According to DFT (LDA), SrCaNi2Zn (Imm2) (remark: doubtful: it includes the strain energy of another functional's geometry) has a ΔH$_f$ of -0.2 eV/atom.